Computed values

trigonal Ta3Ti2CN4 [P3m1, No. 156]
functional: SevenNet-l3i5 (machine-learned potential)
G_VRH: 152.2 GPa
polycrystalline Young's modulus (Hill): 386.7 GPa
elastic stiffness c11: 485.4 GPa
elastic stiffness c12: 186.1 GPa
elastic stiffness c13: 121.7 GPa
elastic stiffness c33: 706.5 GPa

trigonal As2GaN3 [P3m1, No. 156]
functional: DFT-r2SCAN
formation enthalpy: 0.38 eV per atom

CsKIn2O2 [Cm], +1.2% shear strain between [001] and [010]
functional: PET-OMat-S (machine-learned potential)
energy difference ΔE with respect to the unstrained lattice: 0.177 meV atom⁻¹
shear stress σs: 0.163 GPa

BaAg3Ga [I4mm]
functional: DFT-r2SCAN
average DOS within approximately ±0.2 eV of the Fermi level: 0.470 states/eV per atom

monoclinic Hf2SnS4Se2 [Cm, No. 8]
functional: rVV10
formation enthalpy: -1.13 eV per atom

orthorhombic MoPt [Pmma, No. 51], +1% strain applied along the [001] axis
functional: MEAM (force field)
remark: without LO-TO splitting
highest phonon wavenumber at q = 0 (without LO–TO splitting): 335 cm⁻¹

monoclinic SrCoS2O8 [C2/m, No. 12]
functional: DFT-HSE06
mean distance between the strontium site and the 10 closest atoms: 2.812 angstrom

InGa4AsN3Sb [Cm]
functional: DFT-r2SCAN
average DOS within approximately ±0.4 eV of the Fermi level: 0.105 states/eV per atom
alloy formation enthalpy from the Cm parent compounds InGa4As4Sb and InGa4N4Sb: 103.8 meV atom⁻¹

orthorhombic Hf2CN [Pmmn, No. 59]
functional: WC
remark: doubtful: it includes the strain energy of another functional's geometry
formation enthalpy: -1.69 eV per atom

HfSSe [P-3m1]
functional: r²SCAN+rVV10
volume per atom: 23.8 A^3/atom

tetragonal MgPt2In [I4/mmm, No. 139], biaxial ε∥ = +3%, (001) plane
functional: optB88-vdW
volume per atom: 17.2 A^3/atom

CuInSn [P63mc]
functional: DFT-r2SCAN
average DOS within approximately ±0.2 eV of the Fermi level: 0.408 states/eV per atom
direction-averaged Drude plasma frequency: 7.432 eV
Drude plasma frequency for light polarized in the basal plane: 7.525 eV
c-axis unscreened plasma energy: 7.242 eV
direction-averaged ρλ: 9.979 10⁻¹⁶ Ω m²
bulk resistivity × MFP, basal plane: 9.976 10⁻¹⁶ Ω m²

hexagonal HfPd2Si [P6_3/mmc, No. 194]
functional: DFT-r2SCAN
crystallographic density Dx: 10.72 g/cm³
nearest-neighbor distance averaged over all atoms: 2.597 angstrom
lattice parameter along the a axis: 4.196 angstrom
c-axis lattice parameter: 8.521 angstrom
mean distance between the silicon site and the 6 closest atoms: 2.531 angstrom

hexagonal KZnP [P6_3/mmc, No. 194]
functional: TASK
calculated lowest direct band-gap energy E_dir: 2.538 eV

tetragonal Na2TlNbO4 [I-42m, No. 121], biaxial ε∥ = -2%, (001) plane
functional: r²SCAN+D3(BJ)
min. optical phonon freq. at Γ (imag. as negative): 33.49 cm⁻¹
mean clamped-ion dielectric constant: 3.683
direction-averaged n(0): 1.919
extraordinary minus ordinary refractive index: -0.052

trigonal TlNaCu2Se2 [P-3m1, No. 164]
functional: PET-OMat-S (machine-learned potential)
min. optical phonon freq. at Γ (imag. as negative): 39.56 cm⁻¹

orthorhombic TiTaCo2Si2 [Amm2, No. 38]
functional: r²SCAN+rVV10
formation enthalpy: -0.28 eV per atom

tetragonal Au2InGaSe4 [I-42m, No. 121]
functional: DFT-r2SCAN
formation enthalpy: -0.36 eV per atom

hexagonal LaTaSi3 [P6_3/mmc, No. 194]
functional: PET-OMAD-S (machine-learned potential)
volume per atom: 18.8 A^3/atom

rhombohedral SrNiF6 [R-3m, No. 166], biaxial ε∥ = -3%, (11-20) plane
functional: DFT-r2SCAN
min. optical phonon freq. at Γ (imag. as negative): -57.65 cm⁻¹
mean clamped-ion dielectric constant: 3.069
direction-averaged n(0): 1.752

YNbS4 [P2/c]
functional: OFR2
volume per atom: 21.2 A^3/atom

InAl2Sn [Fm-3m], on the lattice of InGa2Sn
functional: MS-PBEl
remark: doubtful
average DOS within approximately ±0.2 eV of the Fermi level: 0.443 states/eV per atom
mean carrier speed at the Fermi energy: 12.32 10⁵ m/s

hexagonal YNiP [P6_3/mmc, No. 194]
functional: DFT-r2SCAN
crystallographic density Dx: 5.877 g/cm³
nearest-neighbor distance averaged over all atoms: 2.475 angstrom
lattice parameter along the a axis: 3.862 angstrom
c-axis lattice parameter: 7.812 angstrom
mean distance between the phosphorus site and the 3 closest atoms: 2.230 angstrom

monoclinic SrZn2F6 [C2/m, No. 12]
functional: DFT-r2SCAN
calculated Eg: 5.18 eV